First-principles data

crystal; space group; case; functional; energy of substitution [eV]
orthorhombic Cr3C2; Cmcm; chromium-site titanium (site 2 of 2), site fraction 1/18; r²SCAN; -1.50
alpha-PbO2; Pbcn; lead-site gallium, site fraction 1/8; GGA-PBEsol; -0.53
cubic In2Ge2O7; -; indium-site nickel, site fraction 1/8; r2SCAN+rVV10; 3.51
D022 VPt3; I4/mmm; vanadium-site indium, site fraction 1/9; GGA-PBEsol; 0.73